Calculated properties

According to LDA, Li_{i}^× in α-gallia (40-atom supercell, Ga-rich conditions) has a formation energy of 0.8 eV.

According to PET-OMat-S (machine-learned potential), v_{N}^× (site 4 of 4) in alpha-trisilicon tetranitride (28-atom supercell, N-rich conditions) has a formation energy of 4.9 eV.